Calculated properties

Within DFT-HSE06, Sn₂SeTe (Pmn2₁, No. 31) ([100] axis strained uniaxially by +2.4%) is found to have a calculated smallest direct gap of 1.070 eV.
Within DFT-r2SCAN, wurtzite-kesterite ZnCu₂SiS₄ (remark: doubtful) is found to have a hole mass (harmonic mean over directions) of 0.848 m_e.